Simulation summary

ZrSSe, ultrathin sheet, +0.5% biaxial strain in its plane | SevenNet-0 (machine-learned potential) | lowest ω_opt(Γ) (< 0 if imaginary) 116.7 1/cm
Fe3Co2Pd2 (space group No. 160) | EAM (force field) | shear modulus (VRH average) 49.74 GPa | Young's modulus (Voigt–Reuss–Hill average) 135.2 GPa | c11 255.7 GPa | c12 125.6 GPa | c13 102.1 GPa | c33 273.0 GPa
CPb2O6 (space group No. 5) | revPBE (remark: doubtful: the gap is so narrow that the bands may be crossed or inverted) | computed direct gap Eg,dir 0.439 eV
Mn2Co2N (space group No. 65), +1.5% uniaxial strain along [100], other dimensions held | PBEsol | magnetic moment 1.42 μ_B/atom